First-principles data

Ni(dmap)2 adsorbed on Ni/Si-terminated NiSi(111) precovered with 1.3 dmap per nm² (1.54 nm² cell, dmap: 1-dimethylamino-2-propoxide) was studied in rev-vdW-DF2, where its smallest bond length between Ni of the adsorbate and Si of the surface equals 2.13 Å, its shortest Ni-Ni bond length at the adsorbate/surface interface equals 2.65 Å, its smallest bond length between O of the adsorbate and Si of the surface equals 1.69 Å, its maximum C-C bond length within the adsorbate equals 1.55 Å, its intra-adsorbate Ni–O bond length equals 2.21 Å and its d_max(C-O) within the adsorbate equals 1.46 Å.

NiCl2 adsorbed on I-precovered (6.1 nm⁻²) Si-terminated NiSi2(111) (supercell area of 1.15 nm²) was studied in rev-vdW-DF2 (remark: a bond is so stretched that an adsorbate may be little more than its pieces), where its smallest bond length between Ni of the adsorbate and Si of the surface equals 2.25 Å, its shortest Ni-Ni bond length at the adsorbate/surface interface equals 2.36 Å, its smallest bond length between Cl of the adsorbate and Si of the surface equals 2.11 Å and its intra-adsorbate Ni–Cl bond length equals 2.32 Å.